With DFT-HSE06, we obtain for a neutral Ga vacancy (site 1 of 2) in Ga4Al3As7 [R3] (56-atom cell, from the pure elements) (remark: doubtful: it includes the strain energy of another functional's geometry) a defect formation energy of 4.70 eV. Calculations on the point defect V_Mo^× (site 4 of 5) in NbWMo14 [P4/mmm] (supercell size: 32 atoms, reference: pure elements) with SevenNet-l3i5 (machine-learned potential) yield a defect formation energy of 2.94 eV. Calculations on the point defect V_Al^× in YTaAl [P4/nmm] (supercell size: 24 atoms, reference: pure elements) with BLYP (remark: doubtful: it includes the strain energy of another functional's geometry) yield a defect formation energy of 2.15 eV. Calculations on the point defect V_Si^× (site 7 of 8) in TiPt4Pd3Si8 [Pm] (supercell size: 32 atoms, reference: pure elements) with PET-OMat-S (machine-learned potential) yield a defect formation energy of 1.13 eV. Calculations on a neutral Ge vacancy (site 2 of 5) in Ge13Si [R3] (42-atom cell, Si-rich) with DFT-PBEsol (remark: doubtful) yield a defect formation energy of 2.28 eV. Calculations on the point defect Ir_Rh^× in Ti2Ir3Rh3 [P-6m2] (supercell size: 24 atoms, reference: pure elements) with r2SCAN+rVV10 yield a defect formation energy of -0.10 eV. Calculations on a neutral Se vacancy (site 1 of 2) in Cd5Zn5S8Se2 [Cm] (40-atom cell, from the pure elements) with r2SCAN+D3(BJ) (remark: doubtful: it includes the strain energy of another functional's geometry) yield a defect formation energy of 3.19 eV. With DFT-HSE06, we obtain for a neutral Au-on-Zn antisite (site 1 of 3) in Ba2Au3Zn4Ge [P-4m2] (30-atom cell, from the pure elements) (remark: doubtful: it includes the strain energy of another functional's geometry) a defect formation energy of -0.04 eV. Calculations on the point defect N_i^× in Ir3CuAl4 [P4/mmm] (supercell size: 32 atoms, reference: pure elements) with r2SCAN+D3(BJ)-ATM yield a defect formation energy of 0.72 eV. With DFT-r2SCAN, we obtain for the point defect V_Ba^× in double perovskite Ba2LuIrO6 (supercell size: 30 atoms, reference: pure elements) a defect formation energy of 7.00 eV. Calculations on the point defect C_i^× in SrMg2In9 [P4/mmm] (supercell size: 24 atoms, reference: pure elements) with SevenNet-l3i5 (machine-learned potential) (remark: doubtful: it relaxed to a cell whose proportions differ from the given one's by over 8%) yield a defect formation energy of 2.11 eV. With DFT-r2SCAN, we obtain for the point defect Ir_In^× in MgIr2In [P4/mmm] (supercell size: 32 atoms, reference: pure elements) a defect formation energy of 1.61 eV. With DFT-HSE06, we obtain for the point defect C_i^× in YPt2Ge2 [P4/nmm] (supercell size: 30 atoms, reference: pure elements) (remark: doubtful: it includes the strain energy of another functional's geometry) a defect formation energy of 2.75 eV. Calculations on a neutral O vacancy in Ba4GaO [Pmn21] (24-atom cell, from the pure elements) with DFT-PBEsol yield a defect formation energy of 5.15 eV. Calculations on the point defect Ge_i^× in ordered Sn0.375Ge0.5625Si0.0625 [Cm] (supercell size: 32 atoms, reference: pure elements) with DFT (LDA) (remark: doubtful: it includes the strain energy of another functional's geometry) yield a defect formation energy of 1.91 eV. With MACE-MPA-0 (machine-learned potential), we obtain for the point defect V_Ca^× (next to 3 Ca, 1 Mg and 12 Pd) in Ca3MgPd8 [P1] (supercell size: 36 atoms, reference: pure elements) a defect formation energy of 2.37 eV. With DFT-PBEsol, we obtain for the point defect V_Cd^× in defect chalcopyrite cadmium aluminum sulfide (supercell size: 35 atoms, reference: pure elements) a defect formation energy of 4.18 eV. With DFT (LDA), we obtain for the point defect Ni_Al^× in LaNi2Al3 [P6/mmm] (supercell size: 36 atoms, reference: pure elements) (remark: doubtful: it includes the strain energy of another functional's geometry) a defect formation energy of 0.85 eV. Calculations on neutral antisite vanadium on the Au sublattice in V2MoAu [P4/mmm] (supercell size: 32 atoms, reference: pure elements) with rev-vdW-DF2 (remark: doubtful: it includes the strain energy of another functional's geometry) yield a defect formation energy of 0.06 eV. Calculations on the point defect V_Ag^× in SrAg2RhF8 [P2/m] (supercell size: 36 atoms, reference: pure elements) with r2SCAN+D3(BJ) (remark: doubtful: it includes the strain energy of another functional's geometry) yield a defect formation energy of 1.40 eV. With DFT-r2SCAN, we obtain for a neutral Ni vacancy (site 4 of 5) in FeNi14Si [P4/mmm] (32-atom cell, from the pure elements) a defect formation energy of 1.26 eV. Calculations on the point defect Ag_Mg^× (next to 4 Ag, 3 Ga and 7 Mg) in Mg6Ag2Ga [P-3m1] (supercell size: 36 atoms, reference: pure elements) with DFT-PBEsol yield a defect formation energy of 0.27 eV. Calculations on the point defect V_Pt^× in LaPt2Al3 [P6/mmm] (supercell size: 36 atoms, reference: pure elements) with DFT-r2SCAN yield a defect formation energy of 2.31 eV. With PET-MAD-S 1.6 (machine-learned potential), we obtain for the point defect V_C^× (next to 3 Ta and 3 Ti) in TiTa5Al2C4 [P-3m1] (supercell size: 48 atoms, reference: pure elements) a defect formation energy of 1.85 eV.